## Lu6STe2 (C2/m)
MS0 results
remark: doubtful: it includes the strain energy of another functional's geometry
formation energy: -0.8 eV per atom

## strontium barium oxide (SrBaO4) (C2/m)
RS-DDH results
calculated smallest direct gap: 5.183 eV

## potassium titanium tungsten nitride (K2TiWN4) (I-4)
PBEsol0+SOC results
remark: without LO-TO splitting
highest zone-center phonon frequency: 1086 cm⁻¹

## nickel niobium germanide (Ni2NbGe2) (I4/mmm)
HSE06 results
volume: 14 Å³ per atom

## tetragonal HfO3Sr, +1.5% [110] uniaxial strain, lateral dimensions fixed
LDA results
energy relative to the unstrained cell: 2.955 meV/atom
uniaxial stress, positive in tension: 4.728 GPa

## cobalt selenide (Co3Se2) (Cmcm)
PET-OMat-S (machine-learned potential) results
formation energy: 0.0 eV per atom

## YPt7 (Fm-3m)
HSE06 results
calculated band gap: 0.0 eV

## Al3BGa2N6 (R3)
HSE06 results
calculated band gap: 4.7 eV

## calcium bismuth oxide (Ca7Bi3O2) (I4/mmm), lattice parameters set to Sr7Bi3O2 values
HSE06 results
calculated band gap: 0.0 eV

## GeHgTe4Zn2 (C2/m), lattice parameters set to HgSnZn2Te4 values
r²SCAN results
mean distance to the nearest neighbour: 2.868 Å
mean distance from the Ge site to its 6 nearest neighbours: 3.008 Å

## wurtzite TeZn (P63mc), (10-10) biaxial strain, ε = -2.4%
N12 results
hole mass (harmonic mean over directions): 0.255 m_e
energy relative to the unstrained cell: 10.08 meV/atom
mean in-plane stress, positive in tension: -2.352 GPa
experimental value: unstrained TeZn (F-43m): hole mass 0.6 m_e (300 K)

## magnesium cadmium mercury telluride (Mg2CdHgTe4) (I-4), (001) biaxial strain, ε = -3%
PBEsol results
hole mass (harmonic mean over directions): 0.241 m_e
energy relative to the unstrained cell: 7.454 meV/atom
mean in-plane stress, positive in tension: -1.184 GPa